Computed values

r2SCAN with HSE06 band edges predicts that a N atom occupying an O lattice site in tetragonal strontium hafnate (site 4a at 0 0 0.25, in the growth that favours it most) (remark: The perfect crystal gains by a distortion that a defect or a carrier set off in another calculation, so it is probably unstable at 0 K, and these numbers are for the undistorted form) has a formation energy in the 0 charge state with the Fermi level at the valence band maximum of 1.90 eV.
r2SCAN with HSE06 band edges gives the Sc self-interstitial in monoclinic scandia a (0/1+) level's depth below the conduction band minimum of 0.03 eV.
r2SCAN with HSE06 band edges gives interstitial Ca in CaSc2O4 in Cmcm (in the growth that favours it most) (remark: further charges may be stable) a formation energy in the +1 charge state with the Fermi level at the valence band maximum of 0.63 eV.
DFT-r2SCAN predicts that MgIr<sub>4</sub> in I4/m, tetragonal has an iridium electric field gradient (V<sub>zz</sub>) of 7.44 ×10²¹ V/m² and an iridium electric field gradient (EFG) asymmetry parameter of 0.67.